Simulation summary

Compound	Method	Remark	Segregation energy from its most stable site in bulk W (negative if bound) [eV]
Ti diffusion along the Σ5(310)[001] symmetric tilt GB in bcc W	DFT (r2SCAN)	this method missed its lab check	0.08